DFT results

| crystal | system | method | remark | result |
|---|---|---|---|---|
| hexagonal SiC (4H, P6₃mc) with 3.0×10²¹ Se atoms/cm³ occupying 6.25% of the Si positions | ordered neutral k-site dopants, 4 C neighbors, undoped-host lattice (r2SCAN), site sym. m, w/o SOC | HSE06 on r2SCAN geometries | not checked against measurements; another form is close in energy, and other methods may prefer it; the conduction band edge is ill-defined | shift on doping of the lowest level into which the conduction band edge splits -0.320 eV; spectral weight of the lowest level into which the conduction band edge splits 41 %; shift on doping of the second-lowest level into which the conduction band edge splits -0.006 eV; spectral weight of the second-lowest level into which the conduction band edge splits 26 %; shift on doping of the third-lowest level into which the conduction band edge splits 0.173 eV; spectral weight of the third-lowest level into which the conduction band edge splits 15 % |
| monoclinic ZrO2 | La-on-Zr substitution adjacent to a La-on-Zr substitution (La(Zr)–La(Zr)), charge -1, spin 1/2, about C1 symmetry, nucleus: O with 2 Zr at 2.18 Å and 1 La at 2.54 Å, with the most spin | HSE06 hybrid DFT | this charge is never the stable one | principal ¹⁷O hyperfine value (smallest in size) 76.9 MHz; principal ¹⁷O hyperfine value (middle in size) 77.1 MHz; principal ¹⁷O hyperfine value (largest in size) -292 MHz; core-polarization part of the isotropic ¹⁷O hyperfine coupling 105 MHz |